Simulation summary

Hf2Zr3C5 (space group R-3m); PBE; enthalpy of formation -0.96 eV per atom
FePtNi2 (space group P2/m); MACE-MPA-0 (machine-learned potential) (remark: without LO-TO splitting); highest phonon wavenumber at q = 0 (without LO–TO splitting) 258 cm^-1
HfNbTi2O8 (space group Cmm2), +2% uniaxial strain along [100]; MACE-MPA-0 (machine-learned potential); energy difference ΔE with respect to the unstrained lattice 4.143 meV/atom; axial stress under uniaxial loading (tensile positive) 5.642 GPa
Ge2SiN4 (space group R3m), +1.5% (0001) biaxial strain, out-of-plane dimension fixed; PBE0@PBE; calculated minimum direct band gap 3.678 eV